Simulation summary

Calculations on orthorhombic lanthanum palladium antimonide (LaPd₅Sb₂) (#71) with r2SCAN yield an absorption cross section per unit volume of a small sphere in water from 400 to 700 nm of 22 μm²/μm³ and an absorption cross section per unit volume of a small sphere in water from 700 to 1350 nm of 6.5 μm²/μm³.
Calculations on NbW4Mo (C2/m) with r2SCAN yield an absorption cross section per unit volume of a small sphere in water from 400 to 700 nm of 11 μm²/μm³ and an absorption cross section per unit volume of a small sphere in water from 700 to 1350 nm of 4.4 μm²/μm³.
Calculations on Cs2AgAu (Amm2) with r2SCAN yield an absorption cross section per unit volume of a small sphere in water from 400 to 700 nm of 23 μm²/μm³ and an absorption cross section per unit volume of a small sphere in water from 700 to 1350 nm of 6.5 μm²/μm³.
Calculations on trigonal titanium bismuth nitride (Ti₆Bi₂N) (#164) with r2SCAN yield an absorption cross section per unit volume of a small sphere in water from 400 to 700 nm of 16 μm²/μm³ and an absorption cross section per unit volume of a small sphere in water from 700 to 1350 nm of 5.3 μm²/μm³.
Calculations on orthorhombic Sc-Ru-Al compound ScRu₃Al₂ (#65) with r2SCAN yield an absorption cross section per unit volume of a small sphere in water from 400 to 700 nm of 16 μm²/μm³ and an absorption cross section per unit volume of a small sphere in water from 700 to 1350 nm of 8.1 μm²/μm³.
Calculations on Sc6GeTe3S2 (C2/m) with r2SCAN yield an absorption cross section per unit volume of a small sphere in water from 400 to 700 nm of 17 μm²/μm³ and an absorption cross section per unit volume of a small sphere in water from 700 to 1350 nm of 10 μm²/μm³.
Calculations on omega-Fe (#191) with r2SCAN yield an absorption cross section per unit volume of a small sphere in water from 400 to 700 nm of 14 μm²/μm³ and an absorption cross section per unit volume of a small sphere in water from 700 to 1350 nm of 6.5 μm²/μm³.
Calculations on orthorhombic Mg-Ru-Ga compound MgRuGa₂ (#63) with r2SCAN yield an absorption cross section per unit volume of a small sphere in water from 400 to 700 nm of 16 μm²/μm³ and an absorption cross section per unit volume of a small sphere in water from 700 to 1350 nm of 4.3 μm²/μm³.